Simulation summary

According to PBEsol ΔSCF on r2SCAN geometries, the Sc-Si pair (ScAl–SiAl) in 2H-aluminium nitride (charge +1, atom: Sc with 4 N at 2.03 to 2.09 Å, part of the defect) (remark: such values missed their lab check, which had only other elements) has a core-level Sc 2p binding-energy shift (relative to Sc on Al's site at charge 0) of 0.62 eV.

At the PBEsol ΔSCF on r2SCAN geometries level, the N-H pair (N_O–H_i) in C-type scandium(III) oxide (charge 0, atom: Sc with 5 O at 2.11 to 2.14 Å, 1 N at 2.14 Å and 1 H at 2.18 Å, 2.1 Å from the defect) (remark: such values missed their lab check, which had only other elements) shows a core-level Sc 2p binding-energy shift (relative to the same site in the perfect crystal) of -0.33 eV and a core-level Sc 2p binding-energy shift (relative to the mean over Sc's sites in the perfect crystal) of -0.36 eV.